[rev-vdW-DF2] β-Si3N4(0001) surface terminated with 6.0 NH2 and 6.0 NH per nm², band of the rock of CH3 bonded to N (mixed with the antisymmetric N-C stretch of CH3 bonded to N; the lower in wavenumber of 2 such; 10 modes per cell) at the reacting site after the step N-H* + Hf(NMe2)4 → N-Hf(NMe2)3* + HNMe2, 1.5 nm² cell (remark: not checked against measurements; the product may have lower forms): absolute IR intensity A per cell (E-field perpendicular to the surface) = 8.0 km/mol
[DFT (PBEsol)] α-cristobalite SiO2(101) slab bearing 4.9 single silanols (≡Si-OH) per square nanometer of surface, band of the antisymmetric Si-O stretch of O bonded to two Si and Y (one mode per cell) at the reacting site before the step Y-O-H* + HfCl4 → Y-O-HfCl3* + HCl (earlier: YCp3 binds at O-H and loses Cp as CpH, then H2O replaces the grafted group's Cp with OH, releasing CpH (twice)), 1.6 nm² cell (remark: not checked against measurements; one OH had gained or lost an atom beforehand, which the equation doesn't show): absolute IR intensity A per cell (E-field perpendicular to the surface) = 12 km/mol
[r2SCAN+rVV10] amorphous InGaZnO4 with a surface OH density of 6.9 nm⁻², band of the bend of OH bonded to Ga and In (the higher in wavenumber of 2 such; one mode per cell) at the reacting site before the step O-H* + O-SiMe2(NMe2)* → (O)2SiMe2* + HNMe2 (earlier: SiMe2(NMe2)2 binds at O-H and loses NMe2 as HNMe2), 1.2 nm² cell (remark: not checked against measurements; one small patch, and a learned potential made the glass): absolute IR intensity A per cell (E-field perpendicular to the surface) = 0.9 km/mol
[DFT (PBEsol)] Si(110) covered with hydrogen except at the reacting site, band of the Ge-H stretch of GeH2 bonded to Ge and Si (2 modes per cell) at the reacting site after the step Ge2H6(g) → Ge2H5* + H* (at two bonded surface atoms (bare Si and bare Si)), 1.3 nm² cell (remark: not checked against measurements; the product may have lower forms): absolute IR intensity A per cell (E-field perpendicular to the surface) = 2.3 km/mol
[r2SCAN+rVV10] clean Ru(0001), band of the antisymmetric N-C stretch of CH3 bonded to N (mixed with the rock of CH3 bonded to N; the lower in wavenumber of 2 such; one mode per cell) at the reacting site after the step Hf(NMe2)4 → Hf(NMe2)3* + NMe2*, 1.0 nm² cell (remark: not checked against measurements; the product may have lower forms): absolute IR intensity A per cell (E-field perpendicular to the surface) = 0.1 km/mol